Computed values

At the PBEsol, harmonic level, cubic CaPb3Br8 (No. 221) shows a PBEsol frequency of the lowest zone-center optical mode (imaginary given as negative) of -11 cm⁻¹, a PBEsol maximum zone-center phonon frequency without the nonanalytic term of 136 cm⁻¹, a minimum phonon wavenumber over wave vectors that double the unit cell (DFT-PBEsol, negative when imaginary) of 19 cm⁻¹, a most negative imaginary-mode wavenumber calculated with the PBEsol functional (0 if none) of -11 cm⁻¹ and a highest phonon frequency calculated with PBEsol of 166 cm⁻¹.